First-principles data

- rock salt TaC: optB88-vdW DOS within ~0.4 eV of E_F 0.310 states/eV per atom
- NbTi3O8 [P2/m]: LDA (remark: doubtful) DOS within ~0.4 eV of E_F 0.321 states/eV per atom